DFT results

Compound, Case, Theory, Remark, Valence band maximum relative to the vacuum above [eV], Conduction band minimum relative to the vacuum above [eV]
R-type WSe₂ homobilayer with AbA BcB stacking, "stacking notation starts at the bottom, capitals mark anions", rev-vdW-DF2, not checked against measurements, -5.258, -3.909
a parallel bilayer of MoS2 in AbA BcB stacking, "under a vertical pressure of 2 GPa, sites lettered from the bottom, anions in capitals", rev-vdW-DF2, not checked against measurements, -5.590, -4.518